Computed values

When the reaction Zr* + 4 F* + 4 Ga(NMe2)3(g) → Zr vacancy + Zr(NMe2)4(g) + 4 GaF(NMe2)2(g) at a top Zr atom (originally bonded to 6 F; already out on the surface, 6.4 Å from its lattice site) on fluorinated monoclinic ZrO2(-111), with 18.0 F per nm² (in a rebuilt form of the surface, 1.33 nm² cell) is calculated with ωB97M-V//r2SCAN+rVV10 (remark: r2SCAN+rVV10 missed its lab check on which materials etch; the surface has many rebuilt forms, and lower ones may exist; the surface is metastable, as it has a lower form), the overall energy of reaction per atom etched is 4.67 eV.